Task: estimate the r2SCAN meta-GGA result for LuAu2 in I4/mmm.
Answer: magnitude of e²qQ/h at the Au site 180 MHz and highest nuclear quadrupole resonance frequency of gold 90.2 MHz

Task: estimate the r2SCAN+rVV10 result for Cl₄Cs₂I₂Ir in I4/mmm, #139.
Answer: magnitude of e²qQ/h at the Ir site 356 MHz and highest nuclear quadrupole resonance frequency of iridium 178 MHz

Q: What does r2SCAN meta-GGA give for In₃IrMg₃ in P6₃/mmc, #194?
A: The magnitude of e²qQ/h at the Ir site is 140 MHz and the highest nuclear quadrupole resonance frequency of iridium is 70.0 MHz.

Task: estimate the r2SCAN+U result for CoIrO₆Pd in P3̄1c, #163.
Answer: magnitude of e²qQ/h at the Ir site 144 MHz and highest nuclear quadrupole resonance frequency of iridium 72.0 MHz

Task: estimate the r2SCAN meta-GGA result for AlIrLaZn in R3m, #160.
Answer: magnitude of e²qQ/h at the Ir site 673 MHz and highest nuclear quadrupole resonance frequency of iridium 337 MHz

Q: What does r2SCAN meta-GGA give for Ge₂Ir₃Sc₃Si in P6̄2m, #189?
A: The magnitude of e²qQ/h at the Ir site is 202 MHz and the highest nuclear quadrupole resonance frequency of iridium is 101 MHz.

Q: What does r2SCAN meta-GGA give for Au₂ScSn in Cmcm, #63?
A: The magnitude of e²qQ/h at the Au site is 165 MHz and the highest nuclear quadrupole resonance frequency of gold is 85.7 MHz.

Q: What does r2SCAN meta-GGA give for IrNiZn₂ in P4/mmm, #123?
A: The magnitude of e²qQ/h at the Ir site is 29.6 MHz and the highest nuclear quadrupole resonance frequency of iridium is 14.8 MHz.

Task: estimate the r2SCAN meta-GGA result for AuBa₂In₄Zn₃ in P4̄m2, #115.
Answer: magnitude of e²qQ/h at the Au site 17.3 MHz and highest nuclear quadrupole resonance frequency of gold 8.64 MHz

Q: What does r2SCAN+U+rVV10 give for MnO₈S₂ in P1̄, #2?
A: The magnitude of e²qQ/h at the S site is 8.72 MHz and the highest nuclear quadrupole resonance frequency of sulfur is 4.43 MHz.

Task: estimate the r2SCAN meta-GGA result for LaAu2Al in Pnma.
Answer: magnitude of e²qQ/h at the Au site 260 MHz and highest nuclear quadrupole resonance frequency of gold 141 MHz

Task: estimate the r2SCAN meta-GGA result for FO₄OsRb in C2/m, #12.
Answer: magnitude of e²qQ/h at the Os site 187 MHz and highest nuclear quadrupole resonance frequency of osmium 96.0 MHz